{"compound": "C10Cl8", "space_group": "P21/c", "method": "HSE03+SOC", "computed energy gap [eV]": 2.9}
{"compound": "HfSn2Se6", "space_group": "C2/m", "method": "HSE06+D3(BJ)", "computed energy gap [eV]": 0.8}
{"compound": "Hg₄SnSe₂Te₃", "space_group": "R3m, #160", "method": "r²SCAN", "computed energy gap [eV]": 0.0}
{"compound": "C₂₈H₂₆N₄S₄", "space_group": "P1̄, #2", "system": "at 1.5 GPa", "method": "ωB97X", "computed energy gap [eV]": 4.5}
{"compound": "Ti₄AuAsO₂", "space_group": "P6̄m2, #187", "method": "PBEsol+DMFT", "computed energy gap [eV]": 0.0}
{"compound": "Al₂Cr₂C₃", "space_group": "C2/m, #12", "method": "OFR2", "computed energy gap [eV]": 0.0}
{"compound": "Y4SnAsS2", "space_group": "P2/m", "method": "HSE03", "computed energy gap [eV]": 0.0}
{"compound": "WSe₂ (tungsten(IV) selenide)", "space_group": "P6̄m2, #187", "system": "+1.5% biaxial strain in the (0001) plane", "method": "r2SCAN+D3(BJ)", "computed energy gap [eV]": 1.1, "experimental value": "WSe2 (phase not stated): band gap = 1.2 eV (indirect, bulk, p-type)"}